DFT results

Within r2SCAN+D4, the (100) facet of ordered Cd0.2Zn0.8S0.8Se0.2 (I-4m2) (5.8 Å film) is found to have a computed band gap of 2.34 eV.
ordered Mg0.75Zn0.25Se0.75Te0.25 (Pmm2) was studied in B1WC, where its computed band gap equals 2.46 eV.
Within r2SCAN, a slab cut parallel to the (110) plane of AlMnPt2 (about 12 Å thick, with In for the outermost Al) is found to have a computed band gap of 0.00 eV.
Within HSE06, the (010) facet of ordered In0.8Ga0.2As0.2Sb0.8 (Imm2) (9.0 Å film) is found to have a computed band gap of 1.06 eV.
The (10-10) facet of Al3Nb2Ru (P63/mmc) (4.5 Å film) was studied in HSE06, where its computed band gap equals 0.00 eV.
Within SCAN+rVV10, the (10-10) facet of GaMgSc (P63/mmc) (8.2 Å film) is found to have a computed band gap of 0.00 eV.
Within HISS, the (010) facet of CaF6Ti (C2/m) (11.6 Å film) is found to have a computed band gap of 7.07 eV.
HfS3SeTa (Pm) was studied in HSE06+D3(BJ), where its computed band gap equals 0.00 eV.
Within PBEsol+D3(BJ), CdZn4SeTe4 (R3m) is found to have a computed band gap of 0.29 eV.
Mg3N2 (P63/mmc) was studied in TASK, where its computed band gap equals 2.85 eV. Experiment gives Mg3N2 (anti-bixbyite, Ia-3) a band gap of 2.8 eV.
Within HSEsol, the (110) facet of L-FMg2N (7.4 Å film) is found to have a computed band gap of 1.69 eV.
Within HSE06, CuKTe (P63/mmc) is found to have a computed band gap of 1.60 eV.